Simulation summary

| Formula | System | Method | Remark | Lowest segregation energy relative to an interstitial site in bulk RhAl (negative = favored) [eV] |
|---|---|---|---|---|
| interstitially dissolved N at the [1-10] symmetric tilt Σ3 (112) grain boundary in CsCl-type RhAl | one segregated atom for every 0.87 nm² of boundary | DFT-r2SCAN | not checked against measurements | -2.07 |
| interstitial H at the coincidence interface of RhAl(110) with O-terminated α-quartz SiO2(0001) | one solute atom per 1.25 nm², matched at 10:6 surface cells, rotated by 0°, SiO2 strained by 0.9% and -1.1% | DFT-r2SCAN | not checked against measurements; an idealized interface, with no sites tried inside the SiO2; the partner has distorted | -2.07 |